Calculated properties

crystal  symmetry  case  functional  result
Hf3TiO8  I-42m  -1.2% uniaxial strain along [110]  PBE  reciprocal of the direction-averaged inverse hole effective mass 1.687 m₀; total energy per atom referenced to zero strain -0.054 meV atom⁻¹; applied uniaxial stress (σ > 0 for tension) 0.041 GPa
TiTaGe₄  F222, #22  -  PBE  N(E) within ~0.2 eV of EF 0.344 states/eV per atom